Compound  System  Functional  Remark  Result
Ce-doped polar orthorhombic Hf0.5Zr0.5O2 (Pca2₁) with Ce on 6.25% of cation sites  (111) thin film under +3% epitaxial strain, equal biaxial, one Hf15Zr15Ce2O64 SQS supercell, single-domain, Cartesian 1 along the longest lattice vector of the polar cell, 3 along +P with fluorite as the zero of polarization  r2SCAN+rVV10  not checked against measurements  effective piezoelectric coefficient d33,f of a clamped film along the film normal -0.57 pm/V
Pca2₁ Hf0.5Zr0.5O2 with 18.8% Sb on cation sites, compensated by vacancies on 4.69% of O sites  zero external stress, one Hf13Zr13Sb6O61 SQS supercell, one domain, index 1 for the long axis and 3 for the polar axis, pointing along P relative to fluorite  r2SCAN+rVV10  not checked against measurements  d33,f with in-plane substrate clamping, along c -3.46 pm/V